With r2SCAN + SOC + Boltzmann transport with a constant mean free path, we obtain for Sr3Al2Ge2 (Immm) (r2SCAN structure, axes a < b < c) (remark: not checked against measurements) a three-axis average of the transverse orbital MR at a field-mean free path product of 100 T nm of 0.51 %, a three-axis average of the transverse orbital MR at a field-mean free path product of 1000 T nm of 29 %, an orbital LMR at B × MFP = 100 T nm (mean of three axes) of 0.19 % and an orbital LMR at B × MFP = 1000 T nm (mean of three axes) of 8.4 %.

Calculations on Ca2Hg (Pnma, no. 62) (r2SCAN-relaxed structure, b < a < c) with LAK + Boltzmann transport with a constant mean free path (remark: not checked against measurements) yield a three-axis average of the transverse orbital MR at a field-mean free path product of 100 T nm of 3.5 %, a three-axis average of the transverse orbital MR at a field-mean free path product of 1000 T nm of 55 %, an orbital LMR at B × MFP = 100 T nm (mean of three axes) of 2.3 % and an orbital LMR at B × MFP = 1000 T nm (mean of three axes) of 31 %.

Calculations on tetragonal pentatantalum trisilicide (DFT-r2SCAN optimised crystal structure) with HSE06 + Boltzmann transport with a constant mean free path (remark: not checked against measurements) yield a three-axis average of the transverse orbital MR at a field-mean free path product of 100 T nm of 3.5 %, a three-axis average of the transverse orbital MR at a field-mean free path product of 1000 T nm of 63 %, an orbital LMR at B × MFP = 100 T nm (mean of three axes) of 1.9 % and an orbital LMR at B × MFP = 1000 T nm (mean of three axes) of 28 %.

Calculations on monoclinic tantalum trisulphide (r2SCAN-relaxed structure, b < a < c) with PBEsol + Boltzmann transport with a constant mean free path (remark: not checked against measurements; without dispersion, so weakly bound layers or chains may lie too far apart) yield a three-axis average of the transverse orbital MR at a field-mean free path product of 100 T nm of 2.7 %, a three-axis average of the transverse orbital MR at a field-mean free path product of 1000 T nm of 150 %, an orbital LMR at B × MFP = 100 T nm (mean of three axes) of 0.71 % and an orbital LMR at B × MFP = 1000 T nm (mean of three axes) of 22 %.

Calculations on hexagonal yttrium disilicide (DFT-r2SCAN optimised crystal structure) with HSE06 + Boltzmann transport with a constant mean free path (remark: not checked against measurements; the lattice has imaginary phonons at 295 K in one or more functionals) yield a three-axis average of the transverse orbital MR at a field-mean free path product of 100 T nm of 1.2 %, a three-axis average of the transverse orbital MR at a field-mean free path product of 1000 T nm of 34 %, an orbital LMR at B × MFP = 100 T nm (mean of three axes) of 0.86 % and an orbital LMR at B × MFP = 1000 T nm (mean of three axes) of 19 %.

With PBEsol + Boltzmann transport with a constant mean free path, we obtain for LuGa3 (Pm-3m, no. 221) (DFT-r2SCAN optimised crystal structure) (remark: not checked against measurements) a three-axis average of the transverse orbital MR at a field-mean free path product of 100 T nm of 1.7 %, a three-axis average of the transverse orbital MR at a field-mean free path product of 1000 T nm of 40 %, an orbital LMR at B × MFP = 100 T nm (mean of three axes) of 1.2 % and an orbital LMR at B × MFP = 1000 T nm (mean of three axes) of 24 %.

Calculations on MoNiP (P-62m) (r2SCAN structure) with HSE06 + Boltzmann transport with a constant mean free path (remark: not checked against measurements) yield a three-axis average of the transverse orbital MR at a field-mean free path product of 100 T nm of 0.63 %, a three-axis average of the transverse orbital MR at a field-mean free path product of 1000 T nm of 19 %, an orbital LMR at B × MFP = 100 T nm (mean of three axes) of 0.26 % and an orbital LMR at B × MFP = 1000 T nm (mean of three axes) of 5.9 %.

With LAK + Boltzmann transport with a constant mean free path, we obtain for SrNi2Ge (P6_3/mmc, no. 194) (DFT-r2SCAN optimised crystal structure) (remark: not checked against measurements) a three-axis average of the transverse orbital MR at a field-mean free path product of 100 T nm of 0.80 %, a three-axis average of the transverse orbital MR at a field-mean free path product of 1000 T nm of 17 %, an orbital LMR at B × MFP = 100 T nm (mean of three axes) of 0.32 % and an orbital LMR at B × MFP = 1000 T nm (mean of three axes) of 3.0 %.